Simulation summary

Within DFT (PBEsol), a NiCo₃Si₄(001) slab [P2₁, #4] (8.9 Å film) is found to have a DOS near EF (about ±0.2 eV) of 0.500 states/eV per atom.

Within MACE-MPA-0 (machine-learned potential), a CuNbZrLi(010) slab [Pmm2, #25] (15.2 Å film) is found to have a surface energy of 1.20 J m-2.

Within DFT (r2SCAN), an In₃PAsSb(100) slab [Imm2, #44] (6.5 Å film) is found to have an ionisation energy of 4.87 eV.

Within DFT (PBE), PbYPS [P4/mmm, #123] is found to have an a of 4.106 Å, a length of lattice vector c of 5.835 Å, a mass density of 6.063 g/cm^3, a mean nearest-neighbour distance of 2.903 Å and a shortest interatomic distance of 2.903 Å.

The (11-20) surface of TiNbC2 [R-3m] (4.6 Å film) was studied in DFT (PBE) (remark: doubtful: it includes the strain energy of another functional's geometry), where its surface energy equals 3.52 J m-2.

TiHf₃Ca₂Ba₂O₁₂ [P4̄, #81] was studied in PBE+U (remark: doubtful), where its conduction-band effective mass equals 0.93 m₀.

Within DFT (r2SCAN), Cl substituting for O (site 4 of 4) in Ge3SiO8 [P2/m] (6.25% Cl) is found to have an a of 4.517 Å, a unit cell dimension b of 2.869 Å, a length of lattice vector c of 9.197 Å, a ⟨d⟩ from the doped site to its 3 NNs of 2.332 Å and a relative change in mean atomic volume of 10.73 %.

Within DFT (PBEsol), a neutral Pd-on-Au antisite in L12 PdAu3 [Pm-3m] (32-atom cell, Au-rich) is found to have a formation enthalpy of 0.33 eV.